Calculated properties

formula  symmetry  functional  L*  colour parameter a*  CIE 1976 b* coordinate  C* (CIELAB color)
AuCa3Sr  Pm-3m  DFT (r2SCAN)  84  -3  10  10
AlCuPd2  P4/mmm  DFT (r2SCAN)  81  -1  8  8
Ga9Rh2Ca  P6/mmm  DFT (r2SCAN)  84  0.00  0.00  0.00
InNi2Si  P63/mmc  DFT (r2SCAN)  78  2  16  16